First-principles data

LiMgInO3 (Imm2) by r²SCAN → electron m* (∥ a) 0.33 m0, electron effective mass along the b axis 0.34 m0, m_e* along c 0.36 m0